Calculated properties

Crystal & Space group & Case & Method & Remark & Result \\
\hline
hexagonal ScGaO$_3$ & P6$_3$cm & (10$\bar{1}$0) face, top layer O, then ScGaO, O and ScGaO$_3$, from the bulk band edges & HSE06 & - & electron affinity 2.05 eV \\
orthorhombic Ba$_2$Ge & Pnma & Ba interstitial (Ba$_\text{i}$), in the growth that favours it most & r²SCAN with HSE06 band edges & further charges may be stable & formation energy with Fermi level in mid gap 1.61 eV \\
hexagonal V$_3$AsTe$_3$ & P6$_3$/m & (11$\bar{2}$0) face, top layer Te, then Te, VTe and V, from the bulk band edges & r2SCAN & - & electron affinity 5.09 eV \\
orthorhombic MgZr$_2$O$_5$ & Cmcm & (001) face, top layer O, then ZrO, from the bulk band edges & r2SCAN & - & ionization potential 6.69 eV \\